Computed values

- Co<sub>3</sub>Mo (space group P6<sub>3</sub>/mmc), on the lattice of Co3Ni: DFT-PBEsol mean nearest-neighbour (NN) spacing 2.396 Å, mean bond length between the Mo site and its 12 nearest neighbours 2.458 Å